Calculated properties

Zr3Ti3Sn2Si [P-62m] by r2SCAN+SOC -> volume per atom 19.8 Å3/atom
Nb$_{2}$CoAl$_{4}$ intermetallic [Cm], ferromagnetic by r²SCAN -> volume per atom 15.4 Å3/atom